## clean (110) surface of InP, reaction As (adatom) + P (top layer) → As (top layer) + P (adatom) (an adatom's exchange into the top layer), 1.47 nm² cell
transition-state theory on r2SCAN+rVV10 results
remark: not checked against measurements
log k (base 10, s⁻¹), 400 °C: 7.6
log k (base 10, s⁻¹), 550 °C: 8.6
log k (base 10, s⁻¹), 700 °C: 9.2

## α-cristobalite SiO2(101) with 4.9 single silanols per nm², reaction O-AlMe2* + H2O2 → O-AlMe(OOH)* + CH4 (co-reactant's ligand exchange; following O-H* + AlMe3 → O-AlMe2* + CH4; the grafted Al is bonded to one O and one OH of the surface), 1.63 nm² cell
transition-state theory on RPBE//r2SCAN+rVV10 results
remark: r2SCAN+rVV10 missed its lab check on barriers
log10 of the rate constant (s⁻¹) for reaction from the adsorbed state at 300 °C: 6.9
log10 of the rate constant (s⁻¹) for reaction from the adsorbed state at 400 °C: 7.7